Computed values

At the vdW-DF-cx level, monoclinic Ta3SeS8 in P2_1/m, No. 11 shows a V/N of 18.2 Å3/atom.
According to DFT (r2SCAN), the (110) surface of cubic HgAg3 in Pm-3m, No. 221 has a work function Φ of 4.17 eV.
At the DFT (r2SCAN) level, tetragonal Ti4ScN5 in I4/mmm, No. 139 (spin-orbit: if heavy) shows a logarithmic average phonon frequency ω_log in r2SCAN, including any spin-orbit correction of 31.3 meV, an intrinsic London penetration depth from r²SCAN, with any correction for spin-orbit coupling of 40 nm, a clean-limit coherence length (r2SCAN, with any SOC correction) of 41 nm, a r2SCAN Fermi-surface spread of the superconducting gap Δk, including any spin-orbit correction of 48 % and an electron–phonon coupling constant times mean square phonon energy (r2SCAN, including any spin–orbit correction) of 1225 meV².
According to r2SCAN+U, triclinic WNa4O5 in P-1, No. 2 has a ΔHf of -2.16 eV per atom.